Formula	Symmetry	System	Theory	Remark	Sn 3d core-level shift with respect to Sn_Ga in the +1 charge state [eV]	Initial-state contribution to the Sn 3d core-level shift relative to substitutional Sn on the Ga site in charge state +1 [eV]	Final-state screening term in ΔEB(Sn 3d) relative to Sn_Ga(q = +1) [eV]
beta-gallium oxide	C2/m	defect pair of fluorine on the oxygen site and tin on the gallium site, charge 0, on the O site with 3 Ga at 1.84 to 1.94 Å and the Ga site with 6 O at 1.94 to 2.07 Å, atom: Sn with 5 O at 2.12 to 2.37 Å and 1 F at 2.70 Å, part of the defect	r2SCAN ΔSCF	such values missed their lab check, which had only other elements	-1.70	-1.17	-0.53